DFT results

compound; symmetry; case; functional; surface energy [J/m²]
D03 GaFe3; -; (331) slab; DFT-PBEsol; 2.5
L12 PtCo3; -; (111) slab; DFT-r2SCAN; 2.1
Zr5Al2N3; R-3m; (01-18) slab; DFT-r2SCAN; 1.9
Ni3P-type Ta3Ge; -; (210) slab; DFT-r2SCAN; 2.5
NiCo3; P63/mmc; (30-31) slab; DFT-r2SCAN; 2.6
Ra2GeS4; Pnma; (001) slab; r²SCAN+rVV10; 0.4
scheelite-type CaMoO4; I41/a; (114) surface; DFT-r2SCAN; 0.7
CuMn2O4 (copper manganite); I41/amd; (001) slab; DFT-r2SCAN; 0.7
Sn3BaS4; Pm; (111) slab; r²SCAN+rVV10; 0.5
Al9Co3Y2; Cmcm; (100) slab, non-spin-polarized; DFT-r2SCAN; 1.8
GaV8; I4/mmm; (101) slab; DFT-r2SCAN; 2.5
InHo4S2; Cmcm; (130) slab; r²SCAN+rVV10; 1.1